Calculated properties

amorphous In-Ga-Zn oxide (In:Ga:Zn = 1:1:2), Ga atom (bonded to 5 O at 1.84 to 2.19 Å), defect-free, quenched sample 3 by HSE06 on r2SCAN geometries (remark: such values missed their lab check; a learned potential made the glass) => quadrupole coupling C_Q of ⁷¹Ga -20.9 MHz
Ta(CH₃)* + H* → Ta* + CH₄* on an Si-terminated TaSi₂(10-12) slab by optB88-vdW//rev-vdW-DF2 (remark: the same calculation in rev-vdW-DF2 missed its lab check; the saddle is only one stage's, and another may be higher; DFT didn't follow the whole path) => activation barrier from the separately adsorbed reactants 1.00 eV
gaseous CH3NC(CH3)NH by ωB97M-V//ωB97X-D3(BJ) (remark: not checked against measurements) => adiabatic electron affinity 1.89 eV
the reaction H2* → 2 H* on Ru(10-15) precovered with 2.4 (EtCp) per nm², 1.69 nm² cell by r2SCAN+rVV10//rev-vdW-DF2 (remark: the same calculation in rev-vdW-DF2 missed its lab check on clean surfaces' barriers; the clean surface's cell may differ in width) => energy of the transition state less that on the clean surface, both relative to the gas 0.34 eV
a-InGaZnO (In:Ga:Zn = 1:3:2), Zn atom (bonded to 4 O; 3.43 Å from the defect) at interstitial H (charge -1; as H on metal; nearest metals Zn at 1.8 Å, In at 1.8 Å, Ga at 2.6 Å, Zn at 2.9 Å and Zn at 3.0 Å) by DFT-r2SCAN (remark: not checked against measurements; a learned potential made the glass; usually not the lowest form at this charge; without the cell's charged background, about 0.2 eV higher per unit of positive charge; with the core hole its sign may differ) => initial-state Zn 1s binding-energy shift (relative to its element's mean in the defect-free film) -0.23 eV, initial-state Zn 1s binding-energy shift (relative to the same atom without the defect) -0.04 eV
the gas-phase dissociative ionization e⁻ + WF2(OH) → WF2 + OH⁺ + 2 e⁻ by CCSD(T)//ωB97X-D3(BJ) (remark: not checked against measurements; a ground state's spin is unsure) => thermochemical threshold energy at 0 K 17.22 eV
the reaction SiBr2Cl2* → SiBrCl2* + Br* on Si-terminated hexagonal MoSi2(10-11) by RPBE//rev-vdW-DF2 (remark: not checked against measurements; the surface itself rearranges) => reaction energy (each species adsorbed separately) -0.49 eV
gas-phase dissociative attachment (e + NbF₅(AsH₃) → F + NbF₄(AsH₃)⁻, anion made up of weakly associated fragments) by B2GP-PLYP-D3(BJ)//ωB97X-D3(BJ) (remark: not checked against measurements; a ground state's spin is unsure) => thermochemical threshold energy at 0 K 4.04 eV
gas-phase reaction SiMe2F2 → SiMe2F + F by PBE0-D3(BJ) => Si-F distance to the leaving ligand in the reactant 1.597 Å, total Wiberg-Mayer bond order to the leaving ligand 0.67, relaxed force constant of the bond that breaks 517 N/m, Bader charge on the leaving ligand in the reactant -0.86 e, electronic dissociation energy to unrelaxed fragments 664 kJ/mol
a shorted capacitor of polar (Pca21) Hf0.5Zr0.5O2 (001) between Ir(110) electrodes, 8 cation planes thick, ordered alloy, fcc Ir strained to fit the film, abrupt single-domain model, polarization counted from cubic fluorite by PBEsol on r2SCAN+rVV10 geometries (remark: the same calculation in r2SCAN+rVV10 missed its lab check; includes any change in the interface's bonding) => change in the electron barrier on polarization switching (pointing away from the electrode minus toward it) -0.09 eV
amorphous In-Zn-O with In:Zn = 2:1, O atom (of a hydroxyl; neighbours In at 2.14 Å (which has 6 O), In at 2.17 Å (6 O); H at 0.976 Å; 0.98 Å from the defect) at interstitial H (charge -1; as a hydroxyl; nearest metals In at 2.5 Å, In at 2.8 Å, In at 2.8 Å, In at 3.1 Å and In at 3.4 Å) by HSE06 ΔSCF on r2SCAN geometries (remark: a learned potential made the glass; metals trap two of the electrons, and in HSE06 such forms are almost never as stable as charge +1; includes a lasting rearrangement of the glass; without the cell's charged background, about 0.2 eV higher per unit of positive charge) => core-level O 1s binding-energy shift (relative to its element's mean in the defect-free film) 0.70 eV
gaseous TiH, name: titanium monohydride by ωB97M-V//ωB97X-D3(BJ) => Ti 4s share of the extra electron's orbital in the relaxed anion 63 %, H 1s share of the extra electron's orbital in the relaxed anion 9 %, Ti 3d share of the extra electron's orbital in the relaxed anion 6 %, share of the extra electron's orbital in the relaxed anion that lies outside the free atoms' occupied shells 22 %, root-mean-square radius of the extra electron's orbital in the relaxed anion 2.8 Å
gaseous Ge(NHMe)(NEtMe), name: (ethylmethylamido)(methylamido)germanium by ωB97X-D3(BJ) => shortest Ge-N distance (center to ligand) 1.829 Å, longest Ge-N distance (center to ligand) 1.835 Å, N-Ge-N angle 100 degrees
gaseous WHCl2⁻, anion of: dichlorohydridotungsten by ωB97M-V//ωB97X-D3(BJ) => ground-state spin multiplicity 5
a-Si₂N₂O (NH₂: 1.7 nm⁻², OH: 3.4 nm⁻², NH: 3.4 nm⁻²), reaction N-H* + PCl3 → N-PCl2* + HCl, lateral cell area: 1.18 nm² by ωB97M-V//r2SCAN+rVV10 (remark: not checked against measurements; its edge-sharing tetrahedra may be unusually reactive; one patch of a glass that a learned potential made; the slab has a lower form) => reaction energy (from the separated reactants to the separated products) -0.30 eV
elemental silicon (Si), monovacancy next to fluorine at an interstitial site, most stable configuration of each charge state by DFT-HSE06 => change in formation energy at a hydrostatic volume change of -1.5% (charge 0) -59 meV, change in formation energy at a hydrostatic volume change of +1.5% (charge 0) 38 meV, change in formation energy at -2% biaxial strain in the (001) plane in the most favourable orientation (charge 0) -417 meV, change in formation energy at +2% biaxial strain in the (001) plane in the most favourable orientation (charge 0) -91 meV, change in formation energy at -1% strain under uniaxial stress along [110] in the most favourable orientation (charge 0) -199 meV, change in formation energy at +1% strain under uniaxial stress along [110] in the most favourable orientation (charge 0) -40 meV
Ir_2/m-HfO₂(-111) (clean surface), lowest-energy geometry found, no chemical reaction with the support by HSE06+D3(BJ)//r2SCAN+rVV10 (remark: the same calculation in r2SCAN+rVV10 missed its lab check; rests on an intact structure that is metastable against reacting with the surface) => binding energy per atom against isolated adatoms (positive if bound) 1.10 eV, energy to detach one atom as an isolated adatom 2.20 eV, binding energy per atom against free atoms (positive if bound) 3.83 eV
H interstitial near the interface between HfO₂/SiO₂ and Si₀.₇₅Ge₀.₂₅(001) strained to Si, 0.7 Å into the amorphous SiO2 from interface 4, the lower (001) face of Si0.75Ge0.25 against SiO2, bonded to 1 O at charge +1, bonded to 1 Si at charge -1, Fermi level at the VBM of Si0.75Ge0.25, against H2 molecules by DFT-HSE06 (remark: one site in one model; its depth differs with its charge; not checked against measurements) => formation energy (charge +1) 0.20 eV
perovskite SrTiO3 with 1 La for Sr and 1 N for O in 8 formula units, lowest arrangement found, stress-free, space group P1, pseudocubic axes a ≤ b ≤ c, single domain at 0 K and fixed strain by r2SCAN+rVV10 with PBEsol's Born charges and ε∞ (remark: this method missed its lab check; a very soft mode makes the permittivity uncertain along one axis; functionals disagree on whether it's polar; the cell is polar, so this may be a frozen ferroelectric's response; omits the quantum motion that keeps real SrTiO3 non-polar) => lowest principal static permittivity 266, middle principal static permittivity 310, highest principal static permittivity 463
MeOH adsorbed on dried amorphous SiO2, with strained, exposed Si and 1.4 free OH per nm², molecularly adsorbed at 0.69 per nm² by HSE06-D3//r2SCAN+rVV10 (remark: the same calculation in r2SCAN+rVV10 missed its lab check; one small patch, and a learned potential made the glass; the surface is metastable, as it has a lower form) => adsorption energy (negative if bound) -1.24 eV
CH₂CC on the Ni/Si-terminated (111) surface of NiSi by RPBE//rev-vdW-DF2 (remark: the same calculation in rev-vdW-DF2 missed its lab check) => formation energy (against CH4(g) and H2(g)) 4.79 eV
O vacancy with added H near the amorphous Al₂O₃/amorphous InGa₃Zn₂O₈ interface, a-Al₂O₃ side of interface 1, d = 1.2 Å by TASK (remark: one site in one model; the passivant doesn't stay bonded at the defect; includes a wider rearrangement of the stack; its depth differs with its charge; the same calculation in HSE06 missed its lab check) => transition level above valence band of amorphous InGa3Zn2O8 (+3/+1) 1.73 eV
bare monoclinic ZrO2(-111), reaction Zr* + NbCl5(g) → [1 Nb in Zr's place, with 1 Cl adsorbed]* + ZrCl4(g) at a top Zr atom (originally bonded to 6 O), 1.33 nm² cell by rev-vdW-DF2//r2SCAN+rVV10 (remark: not checked against measurements) => reaction energy of the conversion -0.99 eV
amorphous SiBCN with 8% H (modelled as Si28B24N54C8H10), reaction Si-C + NH3 → Si-NH2 + H-C of one molecule with one Si-C bond, at one 1.82 Å bond picked as typical, with the attacked Si bonded to 3 N and 1 C, and the leaving C to 2 B and 2 Si at angles of 104°, 111° and 119° to the bond by PBE0-D3(BJ) on r2SCAN+rVV10 geometries (remark: not checked against measurements; the glass is a bond-switching model; other bonds change too; this glass's gap and easiest reactions may be those of defects) => energy of the molecule beside the bond before it reacts (relative to the free gas and the empty glass) 8.02 eV
a-InGaZnO₄ (low density, 4.75 g/cc), O atom (neighbours Ga at 1.82 Å (which has 4 O), Ga at 1.83 Å (4 O); 3.11 Å from the defect) at an O vacancy (charge 0; the missing O was bonded to 2 In, 1 Ga and 1 Zn; nearest metals Ga at 2.0 Å, Zn at 2.5 Å, In at 2.6 Å, In at 2.9 Å and Zn at 3.3 Å) by HSE06 ΔSCF on r2SCAN geometries (remark: not checked against measurements; a learned potential made the glass) => core-level O 1s binding-energy shift (relative to its element's mean in the defect-free film) -0.45 eV
MoO₂F* → MoO₂* + F* on Mo(110) already carrying 16.9 × 10¹⁴ Si adatoms/cm², simulation cell of 1.12 nm² in the surface plane by r2SCAN+rVV10//rev-vdW-DF2 (remark: the same calculation in rev-vdW-DF2 missed its lab check on clean surfaces' barriers; the surface itself rearranges; the layer rearranges into a higher form than its reference, and a lower one may exist; an adsorbed state may be short-lived; the barrier may be too high, as the path starts above the reactants' lowest state) => activation barrier from the adsorbed reactant 0.88 eV
4H-carborundum, oxygen atom occupying a carbon lattice site next to a silicon vacancy, 4H polytype, charge -1, spin 1/2, on the hexagonal site of C and the quasi-cubic site of Si, about C1 symmetry, nucleus: C with 3 Si at 1.78 to 1.80 Å, 3.33 Å from the atom with the most spin by r2SCAN on HSE06 geometries => net spin on the atom (in its Voronoi cell) 0.050 electrons
Br_S defect in a free-standing 1T-PtS₂ monolayer by DFT-HSE06 (remark: such sites, shapes and spins missed their lab check) => distance from the Br atom to its nearest neighbour, Pt (charge -1) 2.53 Å, Bader charge of the Br atom (charge -1) -0.34 e
bare (110) face of tungsten, H2 adsorbed on a full inhibitor layer of butanal (bound by butanal → C4H7O* + ½ H2; 4.0 per nm²), lateral cell area: 1.48 nm² by r2SCAN+rVV10 (remark: this method missed its lab check on layers' densities and losses) => molecular adsorption energy (negative if bound) -0.05 eV
Be + P system (two neutral atoms in free space), μ < 0 if P is δ−, lowest-energy electronic solution found by scalar-relativistic r2SCAN => dipole moment (0.7 Å apart) 0.77 D, dipole moment (0.8 Å apart) 0.69 D, dipole moment (0.9 Å apart) 0.35 D, dipole moment (1 Å apart) -0.44 D, dipole moment (1.1 Å apart) -1.42 D, dipole moment (1.2 Å apart) -2.07 D
substitutional Ti at a top-layer Si site of the Si-terminated C54-TiSi₂(111) surface, axis convention a < b < c, Ti relaxes away from the substitutional site by BEEF-vdW on rescaled rev-vdW-DF2 geometries (remark: the same calculation in rev-vdW-DF2 missed its lab check on pure metals; the clean surface is partly reconstructed) => substitution energy (Ti taken from solid Ti, Si returned to solid Si) 0.87 eV, segregation energy (from the like site 4.4 Å deep, negative if this site is favored) 0.07 eV
scission of surface-bound CHCHCHCHCH into surface-bound CHCHCHCH and CH on the N/Ti termination of TiN(100) by RPBE//rev-vdW-DF2 => activation barrier from the adsorbed reactant 1.62 eV